DFT results

Ca2Pt2GaSn3 (Cm, monoclinic), neutral missing gallium atom (V_Ga), 32-site supercell
functional: r2SCAN+SOC
electronic density of states near the Fermi level (within about 0.4 eV): 0.329 states/eV per atom